FrPdO₂ (space group Cmcm, orthorhombic) / DFT (r2SCAN) / min. optical phonon freq. at Γ (imag. as negative): 41.82 cm⁻¹